Simulation summary

gaseous SiCl(NH3) (name: amminechlorosilicon) was studied in binary-encounter-Bethe (BEB) theory on G0W0 levels//ωB97X-D3(BJ) (remark: not checked against measurements), where its E(σ_max) for electron-impact ionization equals 58 eV.